Simulation summary

single-layer MoS₂ in which S has been replaced by F at a density of 2.9 per square nanometre, recoil ejection of MoF from the surface, outward normal kick, whole MoF moiety with shared ligands, anchored by 3 Mo-S, 2 Mo-F and 1 F-Mo bonds, Mo 1.51 Å below the highest atom, 1.40 nm² cell, 0 K
functional: r2SCAN molecular dynamics
remark: not checked against measurements
outward kinetic energy left to the MoF2 once it has escaped (estimated after a recoil of 11.29 eV): 1.08 eV
outward kinetic energy left to the MoF2 once it has escaped (estimated after a recoil of 11.88 eV): 2.82 eV